Calculated properties

Formula	System	Method	Remark	Additional s electron count in the atom's sphere compared with its defect-free value
amorphous gallium-zinc oxide (5:1 Ga:Zn)	Ga atom (with a share of the trapped electrons; neighbours O at 1.90, 1.93 and 2.05 Å; nearest metal Ga at 2.49 Å; 1.74 Å from the defect) at an O vacancy (charge 0; the missing O was bonded to 3 Ga; nearest metals Ga at 1.5 Å, Ga at 1.7 Å, Ga at 2.4 Å, Ga at 3.1 Å and Ga at 3.4 Å)	r2SCAN	a learned potential made the glass	0.16
amorphous InGaZnO_x (In/Ga/Zn molar ratio 1/1/2)	Zn atom (with a share of the trapped electrons; neighbours O at 1.97, 2.01 and 2.49 Å; nearest metal Ga at 2.58 Å; 1.67 Å from the defect) at an O vacancy with one H 2.2 Å away (charge -1; as H on metal; the missing O was bonded to 2 Ga and 1 Zn; the metals nearest to the vacant site are Ga at 1.6 Å, Zn at 1.7 Å, Ga at 2.7 Å, Zn at 3.1 Å and Zn at 3.2 Å)	r2SCAN	a learned potential made the glass; metals trap two of the electrons, and in HSE06 such forms are almost never as stable as charge +1; includes a lasting rearrangement of the glass	0.07
amorphous indium-zinc oxide (2:1 In:Zn)	In atom (with a share of the trapped electrons; neighbours O at 2.08, 2.41, 2.41 and 2.45 Å; nearest metal In at 3.04 Å; 1.54 Å from the defect) at an O vacancy with one H 2.7 Å away (charge -1; as H on metal; the missing O was bonded to 3 In and 1 Zn; the metals nearest to the vacant site are In at 1.5 Å, In at 2.1 Å, Zn at 2.2 Å, In at 2.4 Å and In at 3.7 Å)	r2SCAN	a learned potential made the glass; it may ionize in a larger cell; metals trap two of the electrons, and in HSE06 such forms are almost never as stable as charge +1	0.22
amorphous InGaZnO_x (In/Ga/Zn molar ratio 4/2/3)	In atom (with a share of the trapped electrons; neighbours O at 2.12, 2.15 and 2.26 Å; nearest metal Zn at 2.80 Å; 1.91 Å from the defect) at an O vacancy (charge 0; the missing O was bonded to 2 In and 2 Zn; nearest metals Zn at 1.8 Å, In at 1.9 Å, Zn at 2.1 Å, In at 2.4 Å and Ga at 3.4 Å)	r2SCAN	a learned potential made the glass	0.11
amorphous InGaZnO_x (In/Ga/Zn molar ratio 2/3/1)	Zn atom (with a share of the trapped electrons; neighbours O at 1.92, 1.93 and 1.98 Å; nearest metal Ga at 2.32 Å; 4.32 Å from the defect) at interstitial H (charge -1; as a hydroxyl; nearest metals In at 2.6 Å, Ga at 2.8 Å, In at 2.9 Å, Ga at 3.0 Å and In at 3.1 Å)	r2SCAN	a learned potential made the glass; metals trap two of the electrons, and in HSE06 such forms are almost never as stable as charge +1; includes a lasting rearrangement of the glass	0.10
amorphous In-Ga oxide (In:Ga = 1:5)	Ga atom (with a share of the trapped electrons; neighbours O at 1.88, 1.92 and 1.97 Å; nearest metal In at 2.64 Å; 1.49 Å from the defect) at an O vacancy (charge 0; the missing O was bonded to 1 In and 2 Ga; nearest metals In at 1.4 Å, Ga at 1.5 Å, Ga at 2.5 Å, In at 3.4 Å and Ga at 3.6 Å)	r2SCAN	a learned potential made the glass	0.08
amorphous In-Ga-Zn oxide (In:Ga:Zn = 2:1:3)	In atom (with a share of the trapped electrons; neighbours O at 2.05, 2.20, 2.39 and 2.41 Å; nearest metal In at 2.88 Å; 1.31 Å from the defect) at an O vacancy (charge 0; the missing O was bonded to 2 In and 2 Zn; nearest metals In at 1.3 Å, Zn at 2.1 Å, In at 2.4 Å, Zn at 3.1 Å and Zn at 3.1 Å)	r2SCAN	a learned potential made the glass	0.17
amorphous InGaZnO_x (In/Ga/Zn molar ratio 4/1/1)	In atom (with a share of the trapped electrons; neighbours O at 2.16, 2.18, 2.19 and 2.27 Å; nearest metal In at 2.83 Å; 2.3 Å from the defect) at an O vacancy holding one H (charge -1; as H on metal; the missing O was bonded to 3 In and 1 Zn; nearest metals In at 1.9 Å, Zn at 2.2 Å, In at 2.3 Å, In at 2.5 Å and Ga at 3.2 Å)	r2SCAN	a learned potential made the glass; it may ionize in a larger cell; metals trap two of the electrons, and in HSE06 such forms are almost never as stable as charge +1	0.12
amorphous In-Zn oxide (In:Zn = 1:2)	In atom (with a share of the trapped electrons; neighbours O at 2.05, 2.13 and 2.23 Å; nearest metal Zn at 2.63 Å; 3.57 Å from the defect) at interstitial H (charge -1; as a hydroxyl; nearest metals Zn at 2.5 Å, In at 2.8 Å, Zn at 2.9 Å, Zn at 3.1 Å and In at 3.1 Å)	r2SCAN	a learned potential made the glass; it may ionize in a larger cell; metals trap two of the electrons, and in HSE06 such forms are almost never as stable as charge +1	0.21
amorphous InGaZnO_x (In/Ga/Zn molar ratio 1/3/6)	Ga atom (with a share of the trapped electrons; neighbours O at 1.89, 1.92 and 1.96 Å; nearest metal Zn at 2.56 Å; 1.62 Å from the defect) at an O vacancy (charge 0; the missing O was bonded to 1 Ga and 2 Zn; nearest metals Zn at 1.3 Å, Ga at 1.6 Å, Ga at 2.8 Å, Zn at 2.9 Å and Zn at 3.4 Å)	r2SCAN	a learned potential made the glass	0.11
amorphous In-Zn oxide (In:Zn = 5:1)	In atom (with a share of the trapped electrons; neighbours O at 2.11, 2.18 and 2.20 Å; nearest metal Zn at 2.90 Å; 1.57 Å from the defect) at an O vacancy (charge 0; the missing O was bonded to 2 In and 2 Zn; nearest metals In at 1.6 Å, Zn at 1.9 Å, In at 2.2 Å, Zn at 2.7 Å and In at 3.8 Å)	r2SCAN	a learned potential made the glass; it may ionize in a larger cell	0.16
amorphous InGaZnO_x (In/Ga/Zn molar ratio 1/3/2)	Zn atom (with a share of the trapped electrons; neighbours O at 1.96, 2.02 and 2.10 Å; nearest metal Zn at 2.48 Å; 1.66 Å from the defect) at an O vacancy with one H 2.6 Å away (charge -1; as H on metal; the missing O was bonded to 1 Ga and 3 Zn; the metals nearest to the vacant site are Ga at 1.5 Å, Zn at 1.7 Å, Zn at 1.8 Å, Zn at 3.0 Å and Ga at 3.3 Å)	r2SCAN	a learned potential made the glass; metals trap two of the electrons, and in HSE06 such forms are almost never as stable as charge +1	0.06
amorphous gallium-zinc oxide (1:1 Ga:Zn)	Zn atom (with a share of the trapped electrons; neighbours O at 1.94 and 1.99 Å; nearest metal Zn at 2.38 Å; 1.77 Å from the defect) at an O vacancy (charge 0; the missing O was bonded to 4 Zn; nearest metals Zn at 1.8 Å, Zn at 1.8 Å, Zn at 1.9 Å, Zn at 3.0 Å and Ga at 3.3 Å)	r2SCAN	a learned potential made the glass	0.12
amorphous In-Ga-Zn oxide (In:Ga:Zn = 2:1:2)	Zn atom (with a share of the trapped electrons; neighbours O at 1.94, 2.04 and 2.06 Å; nearest metal Zn at 2.44 Å; 4.71 Å from the defect) at interstitial H (charge -1; as a hydroxyl; nearest metals Zn at 2.6 Å, In at 2.6 Å, In at 2.9 Å, In at 2.9 Å and In at 3.0 Å)	r2SCAN	a learned potential made the glass; it may ionize in a larger cell; metals trap two of the electrons, and in HSE06 such forms are almost never as stable as charge +1	0.11
amorphous gallium-zinc oxide (2:1 Ga:Zn)	Ga atom (with a share of the trapped electrons; neighbours O at 1.84, 1.91 and 1.95 Å; nearest metal Ga at 2.52 Å; 1.59 Å from the defect) at an O vacancy (charge 0; the missing O was bonded to 2 Ga and 1 Zn; nearest metals Ga at 1.5 Å, Ga at 1.6 Å, Zn at 2.4 Å, Zn at 3.1 Å and Ga at 3.2 Å)	r2SCAN	a learned potential made the glass	0.07
amorphous In-Ga-Zn oxide (In:Ga:Zn = 1:2:1)	Zn atom (with a share of the trapped electrons; neighbours O at 2.02, 2.06 and 2.14 Å; nearest metal In at 2.59 Å; 3.03 Å from the defect) at an O vacancy holding one H (charge -1; as H on metal; the missing O was bonded to 1 In, 1 Ga and 1 Zn; nearest metals Ga at 1.8 Å, Zn at 2.1 Å, In at 2.6 Å, Zn at 3.0 Å and Ga at 3.2 Å)	r2SCAN	a learned potential made the glass; it may ionize in a larger cell; metals trap two of the electrons, and in HSE06 such forms are almost never as stable as charge +1	0.06
amorphous InGaZnO_x (In/Ga/Zn molar ratio 1/4/1)	Ga atom (with a share of the trapped electrons; neighbours O at 1.87, 1.89 and 1.90 Å; nearest metal Ga at 2.59 Å; 1.54 Å from the defect) at an O vacancy (charge 0; the missing O was bonded to 2 Ga and 1 Zn; nearest metals Ga at 1.5 Å, Ga at 1.6 Å, Zn at 2.2 Å, Zn at 3.6 Å and Zn at 3.6 Å)	r2SCAN	a learned potential made the glass	0.07
amorphous indium-gallium oxide (3:1 In:Ga)	In atom (with a share of the trapped electrons; neighbours O at 2.11, 2.21, 2.23 and 2.24 Å; nearest metal In at 2.81 Å; 2.28 Å from the defect) at an O vacancy holding one H (charge -1; as H on metal; the missing O was bonded to 4 In; nearest metals In at 2.0 Å, In at 2.3 Å, In at 2.3 Å, In at 2.3 Å and In at 3.6 Å)	r2SCAN	a learned potential made the glass; it may ionize in a larger cell; metals trap two of the electrons, and in HSE06 such forms are almost never as stable as charge +1	0.14
amorphous In2O3	In atom (with a share of the trapped electrons; neighbours O at 2.07, 2.11, 2.26 and 2.28 Å; nearest metal In at 3.14 Å; 1.95 Å from the defect) at an O vacancy (charge 0; the missing O was bonded to 4 In; nearest metals In at 2.0 Å, In at 2.2 Å, In at 2.5 Å, In at 2.5 Å and In at 3.4 Å)	r2SCAN	a learned potential made the glass; it may ionize in a larger cell	0.10
amorphous InGaZnO_x (In/Ga/Zn molar ratio 3/1/2)	In atom (with a share of the trapped electrons; neighbours O at 2.23, 2.25, 2.28 and 2.30 Å; nearest metal Zn at 3.10 Å; 1.66 Å from the defect) at an O vacancy with one H 3.3 Å away (charge -1; as H on metal; the missing O was bonded to 3 In and 1 Zn; the metals nearest to the vacant site are In at 1.7 Å, In at 2.1 Å, In at 2.5 Å, In at 2.7 Å and Zn at 3.7 Å)	r2SCAN	a learned potential made the glass; it may ionize in a larger cell; metals trap two of the electrons, and in HSE06 such forms are almost never as stable as charge +1	0.15